Simulation summary

HSE06 run on RaAg2SnS4 (I222), (010) surface, 7.2 Å film finished: electron affinity χ = 3.68 eV
MS0 run on LiCrSe2 (lithium chromium selenide) (P-3m1, no. 164), (11-20) face, 10.9 Å thick finished: electron affinity χ = 4.60 eV
WC run on YZrHCl (R3m, no. 160), (11-20) face, 7.0 Å thick finished: electron affinity χ = 2.82 eV
r2SCAN+D3(BJ) run on Cu2HfS3 (copper hafnium sulfide) (P21/m, no. 11), (010) face, 7.3 Å thick finished: electron affinity χ = 3.87 eV
MVS run on TaMoReSe6 (tantalum molybdenum rhenium selenide), Br-for-Se substitution (Br_Se) (next to 1 Mo and 2 Re) in a sheet, site fraction 1/18 (remark: doubtful) finished: electron affinity χ = 4.44 eV
HSE06+D3 run on BiNO4 (Aem2, no. 39), free-standing 2D crystal, 2L finished: electron affinity χ = 4.98 eV
r²SCAN run on LiCl (P42/mnm), (100) surface, 13.1 Å film finished: electron affinity χ = 1.36 eV
HSE06 run on AlB2As3 (I-4m2, no. 119), (100) face, 3.5 Å thick finished: electron affinity χ = 3.78 eV
HSE06 run on HfO2 (hafnium dioxide) (Pbcn, no. 60), (001) face, 10.4 Å thick finished: electron affinity χ = 2.44 eV; vs expt.: HfO2 (phase not stated): electron affinity 2.5 eV
HSE06 run on GeSi2 (Pmna), (001) surface, 5.5 Å film, hydrogen-capped finished: electron affinity χ = 2.90 eV
LDA run on K2Pd3Te4 (Fmmm), (001) surface, 13.5 Å film finished: electron affinity χ = 3.30 eV
r2SCAN+D3(BJ) run on CsBH4 (cesium tetrahydroborate) (F-43m, no. 216), (001) face, 3.6 Å thick finished: electron affinity χ = 0.56 eV
r²SCAN run on Rb2CuVS4 (Fddd), (010) surface, 16.6 Å film finished: electron affinity χ = 3.72 eV
HISS run on Sr-Mg-Bi compound Sr2MgBi2 (Cmc21, no. 36), (110) face, 18.8 Å thick finished: electron affinity χ = 2.34 eV
r²SCAN run on ordered Ga0.5Al0.5BP2 (Cm, no. 8), (010) face, 8.7 Å thick finished: electron affinity χ = 4.64 eV
LDA run on HfS2Cl2, I-for-Cl substitution (I_Cl) in a sheet, site fraction 1/12 (remark: doubtful) finished: electron affinity χ = 4.44 eV
SCAN+rVV10 run on HgGeSe (P21/m, no. 11), (100) face, 7.9 Å thick finished: electron affinity χ = 4.12 eV
r2SCAN+rVV10+SOC run on Cs2Al2P2S (C2/m, no. 12), (010) face, 9.9 Å thick finished: electron affinity χ = 1.78 eV
r²SCAN run on ordered Mg0.5Cd0.5S (Cm, no. 8), (010) face, 8.1 Å thick finished: electron affinity χ = 3.60 eV
HSE06 run on ordered In0.6Ga0.4As0.6Sb0.4 (Imm2, no. 44), (100) face, 6.5 Å thick finished: electron affinity χ = 4.39 eV
GGA-PBEsol run on ordered In0.5Ga0.5P (P3m1, no. 156), (11-20) face, 4.0 Å thick finished: electron affinity χ = 3.84 eV
r²SCAN run on ScGe2Sb3Te8 (Cm, no. 8), free-standing 2D crystal, layer count 1 (remark: doubtful) finished: electron affinity χ = 4.53 eV
optB88-vdW run on BaPbCl4 (barium lead chloride) (P4/mmm, no. 123), (101) face, 4.1 Å thick finished: electron affinity χ = 3.84 eV
r2SCAN+rVV10 run on ScGeBiTe4 (R3m, no. 160), free-standing 2D crystal, layer count 1 (remark: doubtful) finished: electron affinity χ = 4.98 eV